Simulation summary

ZrO2 (space group P42/nmc), interstitial Fe by r2SCAN with HSE06 band edges (remark: a lower state may be missing; less sure for a partly filled d or f shell; an unsure finite-size correction; the host's gap may be too narrow) → (4+/6+) thermodynamic transition level above the valence band edge 1.65 eV, (4+/6+) thermodynamic transition level below the conduction band edge 4.05 eV
Cu (space group Fm-3m), free-standing 1.79 nm thick (100) film, 10 atomic layers by RPBE on rescaled r2SCAN geometries (remark: this method missed its lab check on elements' work functions) → work function Φ 4.31 eV
Sc-substituted wurtzite GaN (50% cation-site substitution), (0001) layer biaxially strained by 0%, one quasi-random Ga24Sc24N48 structure, one polar domain by r2SCAN+rVV10 (remark: not checked against measurements) → piezoelectric constant e33 2.75 C/m², piezoelectric constant e31 -0.62 C/m², piezoelectric constant e15 -0.19 C/m², piezoelectric modulus e31,f of a laterally clamped film -3.03 C/m²
diamond cubic Si (space group Fd-3m), Ag on Si's site next to interstitial H, charge -1, Cs symmetry by RPBE at r2SCAN's lattice → length of the H–Si bond at the defect center in a supercell of 64 lattice sites with single-k-point sampling 1.559 Å